Simulation summary

## cubic GaAs (space group F-43m), Si_As at the perfect screw dislocation, Burgers vector 1/2⟨110⟩, line along ⟨110⟩, core structure: glide set, reconstructed with a double period, one defect per 16.0 Å of line
HSE06 on r²SCAN geometries results
remark: the same calculation in r2SCAN missed its lab check in Si
binding energy to the dislocation (positive = attractive) at a Fermi level 0.17 eV above the VBM: 1.12 eV
binding energy to the dislocation (positive = attractive) at a Fermi level 1.16 eV above the VBM: 0.54 eV

## cubic InP (space group F-43m), Mg_In at the P core of the 30° Shockley partial dislocation, Burgers vector 1/6⟨112⟩, line along ⟨110⟩, glide plane (111), core structure: glide set, with its core atoms paired along the line, one defect per 16.7 Å of line
HSE06 on r²SCAN geometries results
remark: the same calculation in r2SCAN missed its lab check in Si; includes the potential of a charged line, which depends on the cell
binding energy to the dislocation (positive = attractive) at a Fermi level 0.55 eV above the VBM: 0.41 eV
binding energy to the dislocation (positive = attractive) at a Fermi level 1.29 eV above the VBM: 0.41 eV